DFT results

alpha-Al2O3 (R-3c), Hf on Al's site next to Y on Al's site, charge +1, atom: Y with 9 O at 2.05 to 2.96 Å, part of the defect / HSE06 ΔSCF on r2SCAN geometries (remark: such values missed their lab check, which had only other elements) / ΔE$_B$(Y 3d) relative to Y_Al (q = 0): 0.55 eV